DFT results

Within DFT-PBE, β-TaNO [P21/c] is found to have an E_form of -1.9 eV atom⁻¹. a (112̄0)-oriented AlScN₂ surface [P3m1, #156] (slab thickness = 10.0 Å) was studied in vdW-DF-C09 (remark: doubtful: it includes the strain energy of another functional's geometry), where its specific surface energy equals 1.8 J/m². A neutral barium monovacancy (V(Ba)) in inverse perovskite lithium barium fluoride (40 atoms/cell) was studied in AM05, where its theoretical largest gap near EF equals 7.135 eV and its theoretical electronic gap between occupied and empty levels equals 0.000 eV. In experiments on undoped LiBaF3 (Pm-3m), the band gap is 9.8 eV. Within PBE+D3(BJ), a neutral H interstitial in NbS2 [P63/mmc] (24-atom cell) (remark: doubtful) is found to have a density of states within about 0.4 eV of the Fermi energy of 0.562 states/eV per atom.